We ran DFT-LDA on Zn4SeTe3 (space group P4mm) and found that its bulk modulus is 25 GPa.
When BAlAs2 (space group P-3m1) is calculated with DFT (PBEsol), the theoretical band gap is 0.00 eV.
When TiZr2Ge (space group R-3m) is calculated with revPBE (remark: not the ground state), the magnetic moment is 0.00 μB/atom.
When Hf3CN2 (space group P-3m1) (+1.6% (0001) biaxial strain) is calculated with DFT (PBE), the lattice constant a is 3.300 Å, the lattice constant c is 7.856 Å, the density is 12.90 g/cm³, the mean distance to the nearest neighbour is 2.291 Å, the shortest distance from N to its first shell of neighbours is 2.284 Å and the longest distance from N to its first shell of neighbours is 2.353 Å.
We ran DFT (PBE) on NaRuO2 (space group R-3m) (uniaxially strained by -4.5% along [0001]) (remark: without LO-TO splitting) and found that its highest zone-center phonon is 443 cm-1.
When CaMn2Sb2 (space group P-3m1) is calculated with DFT (PBEsol), the magnetic moment is 0.00 μB/atom.
When CrVS4 (space group P2/m) (-4.5% (001) biaxial strain) is calculated with PBE+D3(BJ) (remark: doubtful), the density of states within about 0.4 eV of the Fermi level is 0.483 states/eV per atom and the energy relative to the unstrained cell is 34.46 meV/atom.
When NbWS2Te2 (space group P3m1) (-1% uniaxial strain along [1-100]) is calculated with DFT-LDA, the theoretical band gap is 0.00 eV.
We ran PBE+D3(BJ) on ZrSnSe4 (space group P-3m1) (+2.4% biaxial strain in the (0001) plane, other dimensions held) and found that its energy relative to the unstrained cell is 10.87 meV/atom and its mean in-plane stress, positive in tension is 2.947 GPa.
We ran GLLB-SC on rock-salt RbF (space group Fm-3m) (-2% (110) biaxial strain) (remark: doubtful) and found that its hole mass (harmonic mean over directions) is 2.913 m_e.
When FeNiB2 (space group Pmn2_1) (+6.75% shear deformation between [001] and [010]) is calculated with optB88-vdW, the theoretical band gap is 0.00 eV.
When Cd2SeTe (space group P-4m2) is calculated with DFT-LDA, the theoretical band gap is 0.47 eV.